crystal & method & remark & result \\
\hline
film of LaNi$_2$ (111) (Fd$\bar{3}$m) on PdSi (101) (Pnma) & r2SCAN+rVV10 & - & work of separation 2.56 J/m²; shortest distance across 2.24 Å; contact potential -1.79 eV \\
W (110)/baddeleyite-structured HfO$_2$ (001) & r2SCAN+rVV10 & this method failed a lab check: a work of adhesion's change between two substrates & work of separation 2.19 J/m²; work of adhesion (at most twice the metal's surface energy) 2.19 J/m²; contact angle 116 degrees \\
film of PdCoO$_2$ (01$\bar{1}$2) (R$\bar{3}$m) on LiO (0001) (P6$_3$/mmc) & r2SCAN+rVV10 & this method failed a lab check: work of separation & work of separation 0.749 J/m² \\
MnO$_2$ (100) (P4$_2$/mnm)/NiO (100) (Fm$\bar{3}$m) heterostructure & r2SCAN+rVV10 with HSE06 band edges & - & valence offset (film less substrate) 0.0449 eV; conduction offset (film less substrate) -2.81 eV \\